{"formula": "sulfoapatite Ba10(PO4)6S", "xc": "r2SCAN", "static dielectric constant": 12}
{"formula": "monoclinic Cs2NaLi2I5", "sg": "C2/m", "xc": "r2SCAN+rVV10", "remark": "without LO-TO splitting", "highest zone-center phonon frequency [cm⁻¹]": 301}
{"formula": "monoclinic Re2SbO6", "sg": "C2/c", "xc": "HSE06 + spin-orbit coupling", "undoped Seebeck coefficient (300 K) [μV/K]": -4, "undoped Seebeck coefficient (600 K) [μV/K]": -7, "undoped Seebeck coefficient (900 K) [μV/K]": -5}
{"formula": "orthorhombic Ca2BN2Cl", "sg": "Pnma", "case": "hole-type charge carriers", "xc": "r2SCAN + spin-orbit coupling", "Seebeck coefficient at 600 K (doping 1e+18 per cm³) [μV/K]": 786, "Seebeck coefficient at 600 K (doping 1e+19 per cm³) [μV/K]": 588, "Seebeck coefficient at 600 K (doping 1e+20 per cm³) [μV/K]": 390, "Seebeck coefficient at 600 K (doping 1e+21 per cm³) [μV/K]": 193}
{"formula": "tetragonal MgSnP2", "sg": "I-42d", "case": "at 300 K", "xc": "r2SCAN", "lattice thermal conductivity [W/(m K)]": 19, "isotopically pure lattice thermal conductivity [W/(m K)]": 21, "lattice thermal conductivity in 100 nm grains [W/(m K)]": 6.8, "lattice thermal diffusivity [mm²/s]": 13, "isochoric heat capacity [MJ/(m³ K)]": 1.47, "heat capacity weighted anharmonic linewidth percent of frequency": 0.72}
{"formula": "orthorhombic ZrGeTe4", "sg": "Cmc2_1", "case": "at 600 K", "xc": "r2SCAN+rVV10", "cubic forces at classical thermal displacements percent of harmonic": 26, "four phonon percent of heat carrying phonons scattering": 10, "tunnelling percent of conductivity": 4}
{"formula": "monoclinic LaBiO4", "sg": "P2_1/c", "xc": "r2SCAN + spin-orbit coupling", "remark": "The undoped crystal's own electrons and holes change the coefficient by 10 μV/K or more up to 10¹⁸ per cm³ at 900 K, and the second set's often at heavier doping and lower temperature too. Those values hang on the gap, and on giving electrons and holes the same relaxation time. r2SCAN usually makes a gap too narrow. HSE06 gives these bands a gap of 2.23 eV", "undoped conductivity over relaxation time (900 K) [×10¹⁸ per Ω m s]": 0.0022}
{"formula": "orthorhombic Ag2NiF4", "sg": "Pbam", "xc": "r2SCAN+U", "mean on site force constant (Ag) [N/m]": 62, "mean on site force constant (Ni) [N/m]": 238, "mean on site force constant (F) [N/m]": 93}
{"formula": "rhombohedral AuRhS2", "sg": "R-3m", "case": "at 300 K", "xc": "r2SCAN", "median free path (heat carriers) [nm]": 84, "median speed (heat carriers) [km/s]": 2.7, "median lifetime (heat carriers) [ps]": 30}
{"formula": "tetragonal Li2VF6", "sg": "P4_2/mnm", "xc": "r2SCAN+U", "rms displacement along one axis at 0 K (Li) [Å]": 0.090, "rms displacement along one axis at 0 K (V) [Å]": 0.040, "rms displacement along one axis at 0 K (F) [Å]": 0.063}
{"formula": "tetragonal LaYRu4P4", "sg": "P4/mmm", "xc": "r2SCAN", "rms displacement at 298 K (La, c) [Å]": 0.080, "rms displacement at 298 K (La, perpendicular to c) [Å]": 0.086, "rms displacement at 298 K (Y, c) [Å]": 0.072, "rms displacement at 298 K (Y, perpendicular to c) [Å]": 0.079, "rms displacement at 298 K (Ru, c) [Å]": 0.083, "rms displacement at 298 K (Ru, perpendicular to c) [Å]": 0.052}
{"formula": "trigonal BaY6Si3B6O24F2", "sg": "P3m1", "case": "hole-type charge carriers", "xc": "HSE06 + spin-orbit coupling", "remark": "The holes are so heavy that they may hop rather than move in bands, which the calculation assumes", "Seebeck coefficient at 300 K (doping 1e+18 per cm³) [μV/K]": 811, "Seebeck coefficient at 300 K (doping 1e+19 per cm³) [μV/K]": 612, "Seebeck coefficient at 300 K (doping 1e+20 per cm³) [μV/K]": 414, "Seebeck coefficient at 300 K (doping 1e+21 per cm³) [μV/K]": 212}